Computed values

Formula  Case  Theory  Remark  out-of-plane IR intensity per cell [km/mol]
amorphous SiO2 with 4.1 OH per nm²  band of the O-H stretch of hydrogen-bonded OH bonded to Si (the 3rd highest in wavenumber of 3 such; one mode per cell) at the reacting site before the step O-H* + SiMe3Cl → O-SiMe3* + HCl, 1.5 nm² cell  PBEsol  not checked against measurements; one small patch, and a learned potential made the glass  23
H/Si(001)-(2×1)  band of the wag of SiH2 bonded to two Si (2 modes per cell) at the reacting site before the step H* + H* → H2(g) (with both atoms from the first of two neighbouring top atoms that aren't dimerised (SiH-H and SiH-H); each site atom also has an outer H), 2.4 nm² supercell  r²SCAN+rVV10  not checked against measurements; this method's intensities are noisy on Si and Ge, and weak ones by twofold or more  0.3